Calculated properties

HSE06//r2SCAN+rVV10 run on Cl/Si0.5Ge0.5(100)-p(2×2) (buckled dimers) at 6.5 Cl nm⁻², from the clean surface, removal of one surface atom as GeCl4(g), 1.23 nm² cell (remark: not checked against measurements; an upper bound; one random arrangement of the alloy) finished: energy required for removal at the least strongly held site found, any ligands being taken from the surface = 6.33 eV
HSE06//r2SCAN+rVV10 run on 4H-SiC(000-1) surface with every top-layer C capped by one H, after 9.2 H per nm² are exchanged for Cl, removal of one surface atom as SiCl(g), 0.98 nm² cell (remark: not checked against measurements; a rebuilt layer, which a real surface needn't reach; an upper bound; on the hexagonally stacked one of this polytype's two terraces) finished: energy required for removal at the least strongly held site found, any ligands being taken from the surface = 6.25 eV
rev-vdW-DF2//r2SCAN+rVV10 run on initially bare Rh(100), after adsorbing 7.0 N per nm², removal of one surface atom as Rh(g), 1.15 nm² cell (remark: not checked against measurements; an upper bound; its electronic state is in doubt; r2SCAN+rVV10's magnetism here may be an artefact) finished: energy required for removal at the least strongly held site found, any ligands being taken from the surface = 6.76 eV
r2SCAN+rVV10 run on initially bare Au(100), after adsorbing 5.9 S per nm², removal of one surface atom as Au(g), 1.34 nm² cell (remark: not checked against measurements; a rebuilt layer, which a real surface needn't reach; an upper bound) finished: energy required for removal at the least strongly held site found, any ligands being taken from the surface = 4.16 eV
RPBE//r2SCAN+rVV10 run on initially bare ZrN(100), after replacing 2.4 N per nm² by 3 F each, removal of one surface atom as NF3(g), 0.84 nm² cell (remark: not checked against measurements; an upper bound) finished: energy required for removal at the least strongly held site found, any ligands being taken from the surface = 15.40 eV
HSE06//r2SCAN+rVV10 run on initially bare amorphous InGaZnO4, after adsorbing 3.4 HF per nm², removal of one surface atom as GaF3(g), 1.16 nm² cell (remark: not checked against measurements; a rebuilt layer, which a real surface needn't reach; an upper bound; one patch of a glass that a learned potential made) finished: energy required for removal at the least strongly held site found, any ligands being taken from the surface = 5.82 eV
rev-vdW-DF2//r2SCAN+rVV10 run on hydroxylated α-Al2O3(1-102), with 4.1 terminal OH and 4.1 bridging OH per nm², after adsorbing 6.6 HCl per nm², removal of one surface atom as H2O(g), 1.22 nm² cell (remark: not checked against measurements; a rebuilt layer, which a real surface needn't reach; an upper bound; the starting surface has a lower form) finished: energy required for removal at the least strongly held site found, any ligands being taken from the surface = 0.59 eV
HSE06//r2SCAN+rVV10 run on (001)-oriented anatase-phase TiO2 with HF adsorbed on its previously bare surface at an areal density of 7.0 nm⁻², removal of one surface atom as TiF4(g), 1.28 nm² cell (remark: not checked against measurements; a rebuilt layer, which a real surface needn't reach; an upper bound; the starting surface has a lower form) finished: energy required for removal at the least strongly held site found, any ligands being taken from the surface = 3.62 eV
r2SCAN+rVV10 run on clean Al(100) surface after uptake of 9.4 Br atoms/nm², removal of one surface atom as AlBr2(g), 1.27 nm² cell (remark: not checked against measurements; a rebuilt layer, which a real surface needn't reach; an upper bound) finished: energy required for removal at the least strongly held site found, any ligands being taken from the surface = 2.12 eV
r2SCAN+rVV10 run on rearranged form of bare C54-TiSi2(001), after adsorbing 23.0 O per nm², removal of one surface atom as Ti(g), 1.57 nm² cell (remark: not checked against measurements; a rebuilt layer, which a real surface needn't reach; an upper bound) finished: energy required for removal at the least strongly held site found, any ligands being taken from the surface = 7.77 eV
HSE06//r2SCAN+rVV10 run on bare buckled-dimer Si(100), p(2×2) cell, following nitrogen adsorption to 10.2 × 10¹⁴ cm⁻², removal of one surface atom as Si(g), 1.18 nm² cell (remark: not checked against measurements; a rebuilt layer, which a real surface needn't reach; an upper bound) finished: energy required for removal at the least strongly held site found, any ligands being taken from the surface = 3.75 eV
rev-vdW-DF2//r2SCAN+rVV10 run on Y2O3(111) (bixbyite phase, hydroxylated, 3.1 μ-OH/nm²) + 3.1 adsorbed HCl/nm², removal of one surface atom as YCl3(g), 1.94 nm² cell (remark: not checked against measurements; a rebuilt layer, which a real surface needn't reach; an upper bound) finished: energy required for removal at the least strongly held site found, any ligands being taken from the surface = 7.53 eV
RPBE//r2SCAN+rVV10 run on initially clean NiSi(010) (Pnma setting, b the shortest axis) after adsorption of 21.3 O/nm², removal of one surface atom as NiO(g), 1.13 nm² cell (remark: not checked against measurements; a rebuilt layer, which a real surface needn't reach; an upper bound; the starting surface has a lower form) finished: energy required for removal at the least strongly held site found, any ligands being taken from the surface = 7.23 eV
RPBE//r2SCAN+rVV10 run on GaN(0001):F (3 F per 4 top Ga) + 7.6 HF nm⁻², removal of one surface atom as GaF3(g), 1.05 nm² cell (remark: not checked against measurements; a rebuilt layer, which a real surface needn't reach; an upper bound; the polar slab has an unscreened field) finished: energy required for removal at the least strongly held site found, any ligands being taken from the surface = 0.86 eV
HSE06//r2SCAN+rVV10 run on MoS2 nanosheet one layer thick, carrying 2.9 H adatoms per square nanometre, removal of one surface atom as SH(g), 1.40 nm² cell (remark: not checked against measurements; a rebuilt layer, which a real surface needn't reach; an upper bound) finished: energy required for removal at the least strongly held site found, any ligands being taken from the surface = 0.52 eV
r2SCAN+rVV10 run on clean Nb(110) surface after uptake of 3.3 F atoms/nm², removal of one surface atom as Nb(g), 0.92 nm² cell (remark: not checked against measurements; an upper bound) finished: energy required for removal at the least strongly held site found, any ligands being taken from the surface = 8.08 eV